DFT results

We ran r2SCAN on InGaZnO4 (R3m) with Hf on 4% of the Zn sites (4.9×10²⁰ cm⁻³) (crystal with Ga and Zn in separate layers, periodic array of neutral dopants, at the undoped r2SCAN lattice, site symmetry 3m) (remark: not checked against measurements) and found that its mean radius R1 of the first coordination shell of Hf is 1.972 Å, its d_min(Hf–NN) is 1.971 Å, its longest Hf nearest-neighbor bond length is 1.973 Å, its deviation of the hafnium position from the ideal site is 0.05 Å and its average bond length of the replaced host atom before doping is 1.987 Å.